Q: What does r2SCAN molecular dynamics give for the recoil ejection of O from the surface of TiN(100) slab, bare before N was replaced by 2 O at 8.4 per nm² (single recoil event of 11.51 eV, O knocked outward at 0° to the surface normal, starting 0.21 Å below the highest atom, 3 O-Ti bonds to the substrate, 0.71 nm² supercell at 0 K)?
A: The magnetic moment within the O's atomic spheres (at 48.95 fs) is 1.18 μB and the magnetic moment within the O's atomic spheres (at 63.02 fs) is 1.22 μB.

Task: estimate the r2SCAN molecular dynamics result for the recoil ejection of O from the surface of rearranged form of fluorinated β-Ga2O3(010), with terminal F and bridging F (cell 1.37 nm², 0 K, O lying 1.75 Å below the highest atom (3 O-Ga bonds to the surface) recoiling with 10.05 eV at 25° from the outward normal, azimuth random and open, single trajectory).
Answer: magnetic moment within the O's atomic spheres (at 5.84 fs) 0.00 μB, magnetic moment within the O's atomic spheres (at 11.61 fs) 0.00 μB, magnetic moment within the O's atomic spheres (at 19.47 fs) 0.42 μB, magnetic moment within the O's atomic spheres (at 30.79 fs) 1.29 μB, magnetic moment within the O's atomic spheres (at 42.23 fs) 1.42 μB and magnetic moment within the O's atomic spheres (at 58.51 fs) 1.52 μB